First-principles data

Crystal	Case	Theory	Remark	Γ<sub>H2O</sub> [H2O per nm²]
(100) surface of rock salt (Fm-3m) AlN	Δμ(H2O) = -1.0 eV vs. the isolated molecule at 0 K, lowest surface-energy termination found	r2SCAN+rVV10	not checked against measurements	9.2